First-principles data

According to r2SCAN+rVV10 and r2SCAN, Br$_3$CaIn in Cmcm has a band center of the strongest IR absorption of 180 cm-1, an infrared intensity I$_{IR}$ of the strongest IR-active phonon of 212 km/mol, a total infrared intensity of 809 km/mol and a highest polar longitudinal optical phonon frequency of 248 cm-1.

At the r²SCAN level, CaF$_6$Ti in R$\bar{3}$ shows a band center of the strongest IR absorption of 546 cm-1, an infrared intensity I$_{IR}$ of the strongest IR-active phonon of 1813 km/mol, a total infrared intensity of 3707 km/mol and a highest polar longitudinal optical phonon frequency of 703 cm-1.

According to r²SCAN, Na3LiWO5 in P-1 has a band center of the strongest IR absorption of 599 cm-1, an infrared intensity I$_{IR}$ of the strongest IR-active phonon of 915 km/mol, a total infrared intensity of 5954 km/mol and a highest polar longitudinal optical phonon frequency of 839 cm-1.

At the r2SCAN and HSE06 level, CuZrTiO5 in P212121 shows a band center of the strongest IR absorption of 575 cm-1, an infrared intensity I$_{IR}$ of the strongest IR-active phonon of 1437 km/mol, a total infrared intensity of 10173 km/mol and a highest polar longitudinal optical phonon frequency of 830 cm-1.

According to r²SCAN, Cs2CaH4 in I4/mmm has a band center of the strongest IR absorption of 503 cm-1, an infrared intensity I$_{IR}$ of the strongest IR-active phonon of 3979 km/mol, a total infrared intensity of 12234 km/mol and a highest polar longitudinal optical phonon frequency of 1104 cm-1.

According to r²SCAN, lithium nitrate (LiNO3) in #167 has a band center of the strongest IR absorption of 1374 cm-1, an infrared intensity I$_{IR}$ of the strongest IR-active phonon of 1825 km/mol, a total infrared intensity of 2691 km/mol and a highest polar longitudinal optical phonon frequency of 1501 cm-1.

At the r2SCAN+rVV10 and r2SCAN level, GaGeAsS in P3m1 shows a band center of the strongest IR absorption of 279 cm-1, an infrared intensity I$_{IR}$ of the strongest IR-active phonon of 651 km/mol, a total infrared intensity of 716 km/mol and a highest polar longitudinal optical phonon frequency of 336 cm-1.

At the r2SCAN+U and HSE06 level, O$_7$Si$_2$VZr in C2 shows a band center of the strongest IR absorption of 896 cm-1, an infrared intensity I$_{IR}$ of the strongest IR-active phonon of 2221 km/mol, a total infrared intensity of 10182 km/mol and a highest polar longitudinal optical phonon frequency of 1248 cm-1.

At the r²SCAN level, CsF$_6$GeNa in Pbcm shows a band center of the strongest IR absorption of 603 cm-1, an infrared intensity I$_{IR}$ of the strongest IR-active phonon of 287 km/mol, a total infrared intensity of 1657 km/mol and a highest polar longitudinal optical phonon frequency of 648 cm-1.

According to r2SCAN+rVV10 and r2SCAN, the rubidium lithium chloride RbLiCl2 in Cmcm, #63 has a band center of the strongest IR absorption of 305 cm-1, an infrared intensity I$_{IR}$ of the strongest IR-active phonon of 200 km/mol, a total infrared intensity of 678 km/mol and a highest polar longitudinal optical phonon frequency of 426 cm-1.

According to r2SCAN+U and HSE06, Cr$_2$Mg$_3$O$_8$ in C222$_1$ has a band center of the strongest IR absorption of 748 cm-1, an infrared intensity I$_{IR}$ of the strongest IR-active phonon of 2194 km/mol, a total infrared intensity of 11688 km/mol and a highest polar longitudinal optical phonon frequency of 953 cm-1.

According to r2SCAN+rVV10 and r2SCAN, PSr in P$\bar{6}$2m has a band center of the strongest IR absorption of 215 cm-1, an infrared intensity I$_{IR}$ of the strongest IR-active phonon of 203 km/mol, a total infrared intensity of 569 km/mol and a highest polar longitudinal optical phonon frequency of 276 cm-1.

At the r2SCAN+U and HSE06 level, MgO$_8$V$_4$ in C2 shows a band center of the strongest IR absorption of 440 cm-1, an infrared intensity I$_{IR}$ of the strongest IR-active phonon of 2334 km/mol, a total infrared intensity of 11477 km/mol and a highest polar longitudinal optical phonon frequency of 756 cm-1.

At the r²SCAN level, BaCuO$_3$Y in Cmcm shows a band center of the strongest IR absorption of 246 cm-1, an infrared intensity I$_{IR}$ of the strongest IR-active phonon of 1000 km/mol, a total infrared intensity of 3739 km/mol and a highest polar longitudinal optical phonon frequency of 720 cm-1.

At the r2SCAN+rVV10 and r2SCAN level, SbSe2 in C2/m shows a band center of the strongest IR absorption of 37 cm-1, an infrared intensity I$_{IR}$ of the strongest IR-active phonon of 572 km/mol, a total infrared intensity of 1152 km/mol and a highest polar longitudinal optical phonon frequency of 230 cm-1.

According to r²SCAN, AgInS$_2$ in R$\bar{3}$m has a band center of the strongest IR absorption of 163 cm-1, an infrared intensity I$_{IR}$ of the strongest IR-active phonon of 1220 km/mol, a total infrared intensity of 1682 km/mol and a highest polar longitudinal optical phonon frequency of 280 cm-1.

At the r2SCAN+rVV10 and r2SCAN level, CuZn2GaTe4 in I-42m shows a band center of the strongest IR absorption of 203 cm-1, an infrared intensity I$_{IR}$ of the strongest IR-active phonon of 332 km/mol, a total infrared intensity of 959 km/mol and a highest polar longitudinal optical phonon frequency of 216 cm-1.

At the r2SCAN+U+rVV10 and HSE06 level, Cr$_3$O$_8$ in C2/m shows a band center of the strongest IR absorption of 706 cm-1, an infrared intensity I$_{IR}$ of the strongest IR-active phonon of 5354 km/mol, a total infrared intensity of 20122 km/mol and a highest polar longitudinal optical phonon frequency of 1092 cm-1.

According to r²SCAN, CaP in P$\bar{6}$m2 has a band center of the strongest IR absorption of 291 cm-1, an infrared intensity I$_{IR}$ of the strongest IR-active phonon of 383 km/mol, a total infrared intensity of 723 km/mol and a highest polar longitudinal optical phonon frequency of 349 cm-1.

At the r²SCAN level, zinc-blende GeSi in F-43m shows a band center of the strongest IR absorption of 416 cm-1, an infrared intensity I$_{IR}$ of the strongest IR-active phonon of 3.58 km/mol, a total infrared intensity of 3.58 km/mol and a highest polar longitudinal optical phonon frequency of 416 cm-1.

At the r²SCAN level, cubic LiSbZn shows a band center of the strongest IR absorption of 291 cm-1, an infrared intensity I$_{IR}$ of the strongest IR-active phonon of 597 km/mol, a total infrared intensity of 931 km/mol and a highest polar longitudinal optical phonon frequency of 314 cm-1.

According to r²SCAN, 2H delafossite CuInO$_2$ has a band center of the strongest IR absorption of 379 cm-1, an infrared intensity I$_{IR}$ of the strongest IR-active phonon of 1057 km/mol, a total infrared intensity of 1739 km/mol and a highest polar longitudinal optical phonon frequency of 715 cm-1.

At the r2SCAN+rVV10 and r2SCAN level, Mo$_2$SSe$_3$ in P3m1 shows a band center of the strongest IR absorption of 290 cm-1, an infrared intensity I$_{IR}$ of the strongest IR-active phonon of 89.7 km/mol, a total infrared intensity of 164 km/mol and a highest polar longitudinal optical phonon frequency of 438 cm-1.

At the r2SCAN+rVV10 and r2SCAN level, Br$_4$KTl in Pnna shows a band center of the strongest IR absorption of 187 cm-1, an infrared intensity I$_{IR}$ of the strongest IR-active phonon of 72.5 km/mol, a total infrared intensity of 417 km/mol and a highest polar longitudinal optical phonon frequency of 210 cm-1.